First-principles data

With DFT (r2SCAN), we obtain for ordered Ga0.25Al0.75P (Pmm2, no. 25) (biaxial ε_∥ = -0.75% in (100) ∥ {110}_cubic) a threshold energy for strong absorption (10 per micrometer) of 3.588 eV, a reflectance (589 nm) of 26.09 %, a refractive index at 589 nm of 3.088, an optical constant k at λ = 589 nm of 0.003, a refractive index at 193 nm of 1.720 and an optical constant k at λ = 193 nm of 3.253.
Calculations on VNbSc2O8 (Amm2, no. 38) with r2SCANh yield a threshold energy for strong absorption (10 per micrometer) of 5.096 eV, a reflectance (589 nm) of 11.96 %, a refractive index at 589 nm of 2.057, an optical constant k at λ = 589 nm of 0.000, a refractive index at 193 nm of 2.633 and an optical constant k at λ = 193 nm of 0.669.
With MVS, we obtain for BeS (P42/mnm, no. 136) a threshold energy for strong absorption (10 per micrometer) of 6.221 eV, a reflectance (589 nm) of 14.81 %, a refractive index at 589 nm of 2.251, an optical constant k at λ = 589 nm of 0.000, a refractive index at 193 nm of 3.593 and an optical constant k at λ = 193 nm of 0.299.
With DFT (r2SCAN), we obtain for Pb5SnS3Te3 (Cm, no. 8) a threshold energy for strong absorption (10 per micrometer) of 1.609 eV, a reflectance (589 nm) of 52.66 %, a refractive index at 589 nm of 5.633, an optical constant k at λ = 589 nm of 1.897, a refractive index at 193 nm of 0.967 and an optical constant k at λ = 193 nm of 1.745.